compound, space group, case, method, E_vac − E_F [eV]
tetragonal intermetallic NbRu5Al4 (110) surface, P4/mmm, 8.6 Å thick, r2SCAN+SOC, 4.69
tetragonal yttrium palladium germanide (Y2PdGe2), P4/mbm, "(100) surface plane, 10.1 Å thick", optB88-vdW, 3.46
rhombohedral gold tin antimonide (AuSn2Sb), R-3m, "(11-20) surface plane, 6.3 Å thick", DFT-r2SCAN, 4.34
tetragonal intermetallic Sc5Cu4Al (101) surface, P4/mmm, 12.6 Å thick, DFT-r2SCAN, 3.60